Calculated properties

Within r2SCAN meta-GGA, LiAlH4 in Pnma (remark: the crystal is unstable) is found to have an energy required to liberate one H$_{2}$ molecule of -0.01 eV per molecule.
PrY$_{3}$H$_{6}$ in P$\bar{3}$m1 was studied in r2SCANh (remark: the crystal is unstable), where its energy required to liberate one H$_{2}$ molecule equals 2.40 eV per molecule.
Within r2SCAN meta-GGA, K$_{2}$LiRhH$_{6}$ in Fm$\bar{3}$m (remark: the crystal is unstable) is found to have an energy required to liberate one H$_{2}$ molecule of 1.21 eV per molecule.
CeSc(BH$_{4}$)$_{6}$ in Fm$\bar{3}$ was studied in r2SCANh, where its energy required to liberate one H$_{2}$ molecule equals 0.30 eV per molecule and its weight fraction released as H$_{2}$ in the first step equals 4.96 %.
Within r2SCAN meta-GGA, β-potassium silanide in Pnma (remark: the crystal is unstable) is found to have an energy required to liberate one H$_{2}$ molecule of 0.34 eV per molecule.
TiNiH3 in Cmcm was studied in r2SCAN meta-GGA, where its energy required to liberate one H$_{2}$ molecule equals 0.06 eV per molecule and its weight fraction released as H$_{2}$ in the first step equals 1.53 %.
CaY3H6 in R-3m was studied in r2SCAN meta-GGA (remark: the crystal is unstable), where its energy required to liberate one H$_{2}$ molecule equals 2.22 eV per molecule.
MgBe$_{2}$H$_{6}$ in P2$_{1}$ was studied in r2SCAN meta-GGA (remark: the crystal is unstable), where its energy required to liberate one H$_{2}$ molecule equals 0.23 eV per molecule.
Within r2SCAN meta-GGA, Sc3PdH4 in P4/mmm (remark: the crystal is unstable) is found to have an energy required to liberate one H$_{2}$ molecule of 2.04 eV per molecule.
Within r2SCAN meta-GGA, lithium borohydride (LiBH$_{4}$) in Pnma is found to have an energy required to liberate one H$_{2}$ molecule of 0.65 eV per molecule and a weight fraction released as H$_{2}$ in the first step of 10.03 %.
Within r2SCAN meta-GGA, MgAlH$_{5}$ in P2$_{1}$/c (remark: the crystal is unstable) is found to have an energy required to liberate one H$_{2}$ molecule of 0.10 eV per molecule.
lithium hexahydridoplatinate(IV) (Li$_{2}$PtH$_{6}$) in Fm$\bar{3}$m was studied in r2SCAN meta-GGA, where its energy required to liberate one H$_{2}$ molecule equals 0.40 eV per molecule and its weight fraction released as H$_{2}$ in the first step equals 0.94 %.
Within r2SCAN meta-GGA, Ca$_{4}$Mg$_{3}$H$_{14}$ in P$\bar{6}$2m is found to have an energy required to liberate one H$_{2}$ molecule of 0.79 eV per molecule and a weight fraction released as H$_{2}$ in the first step of 2.45 %.
Within r2SCAN meta-GGA, ScIrH$_{3}$ in P$\bar{3}$m1 (remark: the crystal is unstable) is found to have an energy required to liberate one H$_{2}$ molecule of 0.17 eV per molecule.
Within r2SCAN meta-GGA, LaCe$_{2}$H$_{6}$ in Immm is found to have an energy required to liberate one H$_{2}$ molecule of 2.02 eV per molecule and a weight fraction released as H$_{2}$ in the first step of 0.95 %.